When the ligand transfer F* + Zn(acac)2 → acac* + ZnF(acac), which hands acac to a top Si atom (originally bonded to 3 O and 1 F) on SiO₂(101) (α-cristobalite) with 4.9 F nm⁻² (1.63 nm² slab cell) is calculated with r2SCAN+rVV10, the new O–Si bond length in the product is 1.71 Å.